First-principles data

Au on Pd(100), at 350 K and 0.2 ML/s | VASP (PBE) | terrace diffusion barrier: 0.601 eV | energy barrier for descending a step: 0.497 eV | log10 of the number of islands per cm²: 12.66 | proportion of seed left uncovered after 1 monolayers: 3.22 % | fraction of atoms incorporated into the seed layer by exchange: 0.0 %